First-principles data

At the CCSD(T)//ωB97X-D3(BJ) level, H⁻ formation from gaseous Hf(O)H by electron-induced ion-pair dissociation, leaving HfO⁺ (remark: not checked against measurements) shows a thermochemical threshold energy at 0 K of 9.23 eV. According to r2SCAN-D4//ωB97X-D3(BJ), H⁻ formation from gaseous SiH2(AsH3) by electron-induced ion-pair dissociation, leaving SiH(AsH3)⁺ (remark: not checked against measurements) has a thermochemical threshold energy at 0 K of 9.52 eV. At the ωB97M-V//ωB97X-D3(BJ) level, the gas-phase dissociative ionization e⁻ + ZnCpCl → ZnCp⁺ + Cl + 2 e⁻ (remark: not checked against measurements) shows a thermochemical threshold energy at 0 K of 11.86 eV. At the B2GP-PLYP-D3(BJ)//ωB97X-D3(BJ) level, the gas-phase dissociative ionization e⁻ + Sn(CF3) → Sn + CF3⁺ + 2 e⁻ (remark: not checked against measurements; an atom's spin-orbit lowering may be too small) shows a thermochemical threshold energy at 0 K of 11.34 eV.